First-principles data

When monoclinic HfTeSe in C2/m is calculated with HSE06+D3(BJ) (remark: doubtful: it includes the strain energy of another functional's geometry), the energy of mixing from HfSe2 and HfTe2 in the P-3m1 structure is 6.900 meV/atom. We ran DFT (LDA) on L12 Ni₃Fe in Pm3̄m (remark: without LO-TO splitting) and found that its highest zone-center phonon frequency is 294 cm⁻¹. We ran DFT-HSE06 on trigonal IrAl₃ in P3̄m1 (remark: doubtful: it includes the strain energy of another functional's geometry) and found that its formation energy is -0.36 eV per atom. When B2 PdAl in Pm3̄m is calculated with DFT-r2SCAN, the computed band gap is 0.00 eV. When tetragonal HfZrGe₂As₂ in P4mm is calculated with DFT-HSE06, the volume is 18.5 Å³ per atom. When tetragonal BNbO₄ in I4̄ is calculated with DFT-HSE06 (remark: without LO-TO splitting), the highest zone-center phonon frequency is 1158 cm⁻¹. We ran HLE17 on tetragonal RbSrAs in P4/nmm and found that its hole mass (harmonic mean over directions) is 1.217 m_e. When Zr3Rh2Cu in P4/mmm is calculated with DFT (LDA), the density of states within about 0.4 eV of the Fermi level is 0.881 states/eV per atom. We ran DFT (LDA) on orthorhombic SrMgPdSi₂ in F222 and found that its density of states within about 0.4 eV of the Fermi level is 0.361 states/eV per atom. We ran DFT-PBEsol on SrYAl4 in F-43m (+1% biaxial strain in the (110) plane) and found that its volume is 21.5 Å³ per atom. We ran DFT-PBEsol on monoclinic KAgZn₃S₄ in Cm and found that its formation energy is -0.72 eV per atom. We ran HSEsol on Sr2H2BrI in P4mm and found that its volume is 23.2 Å³ per atom. When tetragonal Mn₂Fe₂Ni in I4mm (+0.5% axial strain in the [001] direction) is calculated with DFT-HSE06, the computed band gap is 0.00 eV. We ran SevenNet-0 (machine-learned potential) on monoclinic La₃P₂Se in C2/m and found that its highest zone-centre vibration of the computed cell is 267.2 cm⁻¹. We ran DFT-HSE06 on hcp Ru in P63/mmc (remark: without LO-TO splitting) and found that its highest zone-center phonon frequency is 261 cm⁻¹. We ran DFT-PBEsol on monoclinic ZrNbW₂C₂ in Pm and found that its formation energy is -0.39 eV per atom.